Simulation summary

DFT-PBE run on zircon (ZrSiO4), (110)-oriented surface, 7.1 Å film finished: surface energy = 1.11 J m⁻²
rev-vdW-DF2 run on Nb2MoCN2 (11-20) (space group P-6m2, #187), 5.9 Å film (remark: doubtful: it includes the strain energy of another functional's geometry) finished: surface energy = 2.99 J m⁻²
PW91 run on GeTe (space group P63/mmc), (10-10) surface, 14.7 Å film (remark: doubtful: it includes the strain energy of another functional's geometry) finished: surface energy = 0.22 J m⁻²
DFT-PBE run on GaSb (space group I-4m2), (100) surface, 16.6 Å film finished: surface energy = 0.32 J m⁻²
DFT-PBE run on ScAl3O6 (10-10) (space group P-3m1, #164), 5.4 Å film finished: surface energy = 0.97 J m⁻²
DFT-PBE run on Li4Cu2AgAl (11-20) (space group R-3m, #166), 10.6 Å film (remark: doubtful: it includes the strain energy of another functional's geometry) finished: surface energy = 0.70 J m⁻²
WC run on A-type Lu2O3 (space group P-3m1), (0001) surface, 5.7 Å film (remark: doubtful: it includes the strain energy of another functional's geometry) finished: surface energy = 0.97 J m⁻²
PBE+D3(BJ) run on AuLiGa (110) (space group F-43m, #216), 6.4 Å film (remark: doubtful: it includes the strain energy of another functional's geometry) finished: surface energy = 0.97 J m⁻²